First-principles data

1. ferroelectric Pca2_1 HfO₂(001) film sandwiched between V(110) electrodes under short-circuit conditions, 8 cation planes thick, bcc V strained to fit the film, abrupt single-domain model, polarization counted from cubic fluorite: r2SCAN+rVV10 (remark: not checked against measurements) P_z(film center)/P_z(bulk) 95 %
2. short-circuited capacitor of tetragonal P4mm KNbO₃(001) with TiC(001) electrodes, 16 cation planes thick, ending in NbO2 below and KO above, rock-salt TiC strained to fit the film, abrupt single-domain model, polarized away from the top interface: r2SCAN+rVV10 (remark: not checked against measurements; the electrode is strained by up to 8.1%; carriers spilled into the film in r2SCAN+rVV10, so barriers and fields reflect a pinned band edge, not the interface) P_z(film center)/P_z(bulk) 44 %